DFT results

| formula | space group | theory | ε′(633 nm) | optical dielectric constant (imaginary part, 633 nm) |
|---|---|---|---|---|
| Sr4PtAu | P4/mmm | r²SCAN | -12 | 14 |